Calculated properties

We ran RPBE + dilute-defect thermodynamics on Ni2 Si1 [Pnma] (0.2 at.% Si-rich) (remark: the same calculation in r2SCAN missed its lab check on diffusion in compounds; a lower path may exist) and found that its effective activation energy for divacancy-mediated diffusion along the b axis at 300 °C (formation + migration) is 3.28 eV.

We ran ωB97M-V//ωB97X-D3(BJ) on the gas-phase fragmentation of precursor ion [SiF3(OCH2CF3)]⁺ to rearranged product ion [SiF2(OCH2CF3)]⁺ by neutral loss of F (remark: not checked against measurements) and found that its dissociation energy D_0 is 2.13 eV.

We ran HISS on the complex formed by a germanium-for-gallium substitution and interstitial hydrogen in hexagonal GaN (M_tot = 1 μ_B at q = +1, M_tot = 0 μ_B at q = 0, metastable state at q = +1) (remark: one charge is never the lowest (negative U); the pair isn't bound at some charges) and found that its total mass-weighted distortion ΔQ (+1/0) is 2.34 amu^½ Å and its largest shift in atomic position between the relaxed +1 and 0 charge states is 0.31 Å.

We ran PBE0-D3(BJ)//ωB97X-D3(BJ) on the gas-phase dissociation BMe2(NMe3) → BMe(NMe3) + CH3 (remark: not checked against measurements) and found that its 0 K bond dissociation energy is 3.86 eV.

We ran DD-PBE0 on an interstitially incorporated N2 molecule in amorphous-phase Ga2O3 (next to a void, where at charge 0 it settles as molecular N2, both N atoms lacking metal bonds, Fermi level at the bottom of the conduction band, N2 gas as the reference state) (remark: a learned potential made the glass; not checked against measurements; without dispersion; one site in one model) and found that its ΔEf (charge 0) is 0.67 eV.

We ran ωB97M-V//ωB97X-D3(BJ) on gaseous CH2CHNH (remark: not checked against measurements) and found that its electron affinity E(optimized neutral) − E(optimized anion) is 1.16 eV.

We ran ωB97M-V without VV10//ωB97X-D3(BJ) on gaseous SeH(SH) (name: hydrido(sulfanyl)selenium) and found that its permanent dipole moment is 0.97 D.

When a boron-for-sulfur substitution in zincblende CdS [F-43m] is calculated with DD-RSH-CAM, the transition level ε(+3/+1) measured from the VBM is 1.85 eV, the transition level ε(+3/+1) measured down from the CBM is 0.83 eV, the transition level ε(+1/−1) measured from the VBM is 2.27 eV and the transition level ε(+1/−1) measured down from the CBM is 0.41 eV.

When tetragonal (P42/nmc) Hf0.5Zr0.5O2 with Gd on 6.25% of the cation sites and Ta on 6.25% of the cation sites (stress-free, one quasi-random Hf14Zr14Gd2Ta2O64 cell) is calculated with r2SCAN+rVV10, the mean Bader net atomic charge on gadolinium is 2.22 e, the mean Bader net atomic charge on hafnium is 2.74 e, the mean Bader net atomic charge on zirconium is 2.70 e, the mean Bader net atomic charge on tantalum is 3.00 e and the mean Bader net atomic charge on oxygen is -1.35 e.

When the reaction cyclo[CH(SiCl2)CHCHCHCH]* → cyclo[CH(SiCl)CHCHCHCH]* + Cl* on Si-terminated CoSi2(111) is calculated with rev-vdW-DF2 (remark: this method missed its lab check), the activation barrier relative to the adsorbed reactant is 0.36 eV.

We ran HSE06 on missing O atom near the interface of amorphous Al2O3 with amorphous InGaZnO4 (2.0 Å into the a-Al2O3 from interface 1) (remark: one site in one model; one charge is only metastable; a lower structure may be missing; this method missed its lab check) and found that its (+2/+1) charge transition level above the VBM of amorphous InGaZnO4 is 3.46 eV and its (+2/0) charge transition level above the VBM of amorphous InGaZnO4 is 2.92 eV.

When atomic N adsorbed on 4H-SiC(0001), with one OH on each top Si atom (adsorbate density 1.02 nm^-2) is calculated with RPBE-D3//r2SCAN+rVV10 (remark: not checked against measurements; an idealized termination; at best metastable, as a reacted form is lower in r2SCAN+rVV10), the binding energy to the surface (negative if bound) is -0.07 eV and the ΔE_ads relative to ½ N2(g) is 4.98 eV.